DFT results

r2SCAN+rVV10 run on CuPt2F12 [P-1], (011) surface, ending in F over F and F finished: outer atoms move out from slab middle (F) = -0.04 Å
r²SCAN run on metavariscite AlPO4·2H2O, (10-1) facet, terminated by H (out of OH), with O (out of AlPO3H), H, O (out of OH), H (out of OH), O, AlPO2H (out of AlPO3H), OH, O (out of OH) and AlPO3H beneath finished: outer atoms move out from slab middle (H) = -0.54 Å